DFT results

[PBE+D3] γ-Si3N4 (space group Fd-3m, cubic) (remark: doubtful: it includes the strain energy of another functional's geometry): energy relative to the P31c phase = 113.2 meV atom⁻¹